With GGA-PBEsol, we obtain for beta-NbNO ((001) plane strained biaxially by +1.5%) a longest Nb bond length in the first coordination shell of 2.202 Å and an ε$_{zz}$ (z normal to the (001) plane) of -1.097 %.
Calculations on orthorhombic Bi1 Nb1 O6 Pb2 in Amm2 ((010) plane strained biaxially by -1%) with r²SCAN yield a longest Nb bond length in the first coordination shell of 1.913 Å and an ε$_{zz}$ (z normal to the (010) plane) of 0.923 %.
With GGA-PBE, we obtain for orthorhombic Hf1 Nb2 O8 Zr1 in Pmm2 ((001) plane strained biaxially by +1.5%) a longest Nb bond length in the first coordination shell of 2.058 Å and an ε$_{zz}$ (z normal to the (001) plane) of -0.740 %.
With GGA-PBEsol, we obtain for orthorhombic niobium pentoxide (Nb$_{2}$O$_{5}$) in Cmmm (+1% [001] uniaxial strain) a longest Nb bond length in the first coordination shell of 2.210 Å and a mean transverse strain ε$_{trans}$ of -0.072 %.
Calculations on orthorhombic Mn1 Nb2 Si6 in C222 ((001) plane strained biaxially by +3%) with GGA-PBE yield a longest Nb bond length in the first coordination shell of 2.809 Å and an ε$_{zz}$ (z normal to the (001) plane) of -1.392 %.
With r²SCAN, we obtain for orthorhombic Mo1 Nb1 Si6 W1 in Fmm2 a longest Nb bond length in the first coordination shell of 2.648 Å.
Calculations on LaNbS4 in Cm (at 1.5 GPa) with PBE+D3(BJ) yield a longest Nb bond length in the first coordination shell of 2.487 Å and a ΔV/V$_{0}$ of -6.382 %.
With r²SCAN, we obtain for orthorhombic Nb3 O8 Ta1 in C222 ((100) plane strained biaxially by -1%) a longest Nb bond length in the first coordination shell of 2.215 Å and an ε$_{zz}$ (z normal to the (100) plane) of 0.742 %.
With GGA-PBE, we obtain for monoclinic Li2 Nb1 O6 Ta1 in C2 ((001) plane strained biaxially by -1.5%) a longest Nb bond length in the first coordination shell of 2.044 Å and an ε$_{zz}$ (z normal to the (001) plane) of -0.700 %.
With GGA-PBEsol, we obtain for orthorhombic Mo1 Nb1 O5 in Amm2 ((001) plane strained biaxially by +2.4%) a longest Nb bond length in the first coordination shell of 2.021 Å and an ε$_{zz}$ (z normal to the (001) plane) of -2.105 %.
Calculations on monoclinic Nb1 Si8 Ti2 Zr1 in Pm (+2% [100] uniaxial strain) with r²SCAN yield a longest Nb bond length in the first coordination shell of 2.931 Å and a mean transverse strain ε$_{trans}$ of -0.570 %.
Calculations on monoclinic C4 Nb2 Ta1 Ti1 in P2/m (+4.5% [100] uniaxial strain) with r²SCAN yield a longest Nb bond length in the first coordination shell of 2.291 Å and a mean transverse strain ε$_{trans}$ of -0.943 %.
Calculations on monoclinic Hf1 N6 Nb4 Ta1 in Pm (-2.4% [010] uniaxial strain) with r²SCAN yield a longest Nb bond length in the first coordination shell of 2.263 Å and a mean transverse strain ε$_{trans}$ of 0.574 %.
With GGA-PBEsol, we obtain for orthorhombic Nb1 O4 V1 in Cmmm ((001) plane strained biaxially by -1.6%) a longest Nb bond length in the first coordination shell of 2.001 Å and an ε$_{zz}$ (z normal to the (001) plane) of 1.674 %.
Calculations on orthorhombic Al1 Nb1 Te4 in I222 with rev-vdW-DF2 yield a longest Nb bond length in the first coordination shell of 2.635 Å.
With r²SCAN, we obtain for orthorhombic Nb1 O6 Rb2 Ta1 in Pmm2 (P = 5 GPa) a longest Nb bond length in the first coordination shell of 2.137 Å and a ΔV/V$_{0}$ of -3.957 %.
Calculations on orthorhombic C1 N4 Nb3 V2 in Amm2 ((010) plane strained biaxially by +3%) with r²SCAN yield a longest Nb bond length in the first coordination shell of 2.278 Å and an ε$_{zz}$ (z normal to the (010) plane) of -1.586 %.
With GGA-PBE, we obtain for monoclinic Nb1 O8 Ta1 V2 in C2/m (-3% [100] uniaxial strain) a longest Nb bond length in the first coordination shell of 2.017 Å and a mean transverse strain ε$_{trans}$ of 1.103 %.
With GGA-PBEsol, we obtain for orthorhombic C1 Cr4 N3 Nb4 in Amm2 a longest Nb bond length in the first coordination shell of 2.281 Å.
Calculations on orthorhombic C1 N3 Nb2 V2 in Imm2 (+3% [001] uniaxial strain) with r²SCAN yield a longest Nb bond length in the first coordination shell of 2.239 Å and a mean transverse strain ε$_{trans}$ of -0.638 %.
Calculations on orthorhombic Nb2 Ta1 in Fmmm with GGA-PBE yield a longest Nb bond length in the first coordination shell of 2.873 Å.
Calculations on monoclinic N4 Nb1 Ti2 V1 in C2/m ((100) plane strained biaxially by +0.8%) with r²SCAN yield a longest Nb bond length in the first coordination shell of 2.172 Å and an ε$_{zz}$ (z normal to the (100) plane) of -0.649 %.
Calculations on orthorhombic Hf1 Nb1 Si4 Ti2 in Pmmm (P = 2 GPa) with r²SCAN yield a longest Nb bond length in the first coordination shell of 2.985 Å and a ΔV/V$_{0}$ of -1.509 %.
Calculations on NbRh in Pmma (+1% uniaxial strain along [010]) with r²SCAN yield a longest Nb bond length in the first coordination shell of 2.999 Å and a mean transverse strain ε$_{trans}$ of -0.295 %.
With LDA, we obtain for AlNbO4 in Cmmm (+1% uniaxial strain along [001]) a longest Nb bond length in the first coordination shell of 1.978 Å and a mean transverse strain ε$_{trans}$ of -0.317 %.
With GGA-PBE, we obtain for TaNbCN in Cm (+2.4% uniaxial strain along [100]) a longest Nb bond length in the first coordination shell of 2.324 Å and a mean transverse strain ε$_{trans}$ of -0.633 %.
Calculations on orthorhombic Nb1 O5 Ta1 in Pmn2$_{1}$ ((001) plane strained biaxially by -1.5%) with LDA yield a longest Nb bond length in the first coordination shell of 2.235 Å and an ε$_{zz}$ (z normal to the (001) plane) of 1.299 %.
With GGA-PBEsol, we obtain for orthorhombic Ge2 Nb3 Si2 Zr1 in Pmm2 ((001) plane strained biaxially by -0.8%) a longest Nb bond length in the first coordination shell of 3.305 Å and an ε$_{zz}$ (z normal to the (001) plane) of 0.961 %.
With r²SCAN, we obtain for orthorhombic Mo2 Nb1 P4 Ta1 in Amm2 a longest Nb bond length in the first coordination shell of 2.532 Å.
With GGA-PBE, we obtain for orthorhombic Nb1 V1 in Cmmm ((010) plane strained biaxially by +2.4%) a longest Nb bond length in the first coordination shell of 3.286 Å and an ε$_{zz}$ (z normal to the (010) plane) of -3.050 %.
Calculations on Ti5NbN6 in C2/m (+3% biaxial strain in the (001) plane) with GGA-PBEsol yield a longest Nb bond length in the first coordination shell of 2.210 Å and an ε$_{zz}$ (z normal to the (001) plane) of -1.674 %.
Calculations on orthorhombic Mo1 Nb1 in Cmmm with GGA-PBEsol yield a longest Nb bond length in the first coordination shell of 2.779 Å.